Simulation summary

r²SCAN+D3(BJ) gives Mo4S6TeSe (Pm) a me* of 0.59 m₀.
DFT (r2SCAN) gives AlGa2B2N5 (R3m) a calculated direct band gap of 3.147 eV.
PET-OMat-S (machine-learned potential) predicts that Pd9Fe2Hf (P4/mmm) has a ΔHf of -0.4 eV/atom.
r²SCAN+rVV10+SOC gives C2H4O2SSe (Pc) a calculated energy gap of 3.3 eV.